Calculated properties

| Formula | System | Theory | Remark | Result |
|---|---|---|---|---|
| *SiFI3 → *SiFI2 + *I on t-MoSi2(112) (tetragonal phase, Si-terminated) | - | harmonic transition-state theory on RPBE//rev-vdW-DF2 | - | common logarithm of the rate constant of the back reaction in s⁻¹ per site, at 300 °C and unit coverages 8.4; log10 of the reaction probability per gas-surface collision at 300 °C 0.0 |
| NH2(ads) → NH(ads) + H(ads) on Ru(0001) with a preadsorbed NH density of 9.8 nm⁻² | 1.02 nm² of surface per periodic cell | harmonic transition-state theory on optB88-vdW//rev-vdW-DF2 | the same calculation in rev-vdW-DF2 missed its lab check on clean surfaces' barriers; the barrier may be too high, as the path starts above the reactants' lowest state | common logarithm of the rate constant of the back reaction in s⁻¹ per site, at 300 °C and unit coverages 4.2 |
| COOH* → CO2* + H* on Mo(110) already carrying 10.7 × 10¹⁴ O adatoms/cm² | 1.12 nm² of surface per periodic cell | harmonic transition-state theory on rev-vdW-DF2 | this method missed its lab check on clean surfaces' barriers; the layer rearranges into a lower form than its reference; the layer has a lower arrangement that the search missed; the barrier may be far too high, as the path may not begin at the reactant's lowest pose; the layer rearranges into a higher form than its reference, and a lower one may exist | common logarithm of the rate constant of the back reaction in s⁻¹ per site, at 300 °C and unit coverages 2.0 |
| RhH(PF3)2* + H* -> Rh(PF3)2* + H2* on Rh (111) | - | harmonic transition-state theory on optB88-vdW//rev-vdW-DF2 | the same calculation in rev-vdW-DF2 missed its lab check on barriers; the barrier may be far too high, as the path may not begin at the reactant's lowest pose; no saddle was found on the path | common logarithm of the rate constant of the back reaction in s⁻¹ per site, at 300 °C and unit coverages 13.1 |
| reaction Ti(N(CH3)2)2Cl2* → Ti(N(CH3)2)Cl2* + N(CH3)2* on Si-terminated C54-TiSi2(111) | - | harmonic transition-state theory on RPBE//rev-vdW-DF2 | - | common logarithm of the rate constant of the back reaction in s⁻¹ per site, at 300 °C and unit coverages 8.9; log10 of the reaction probability per gas-surface collision at 300 °C -12.0 |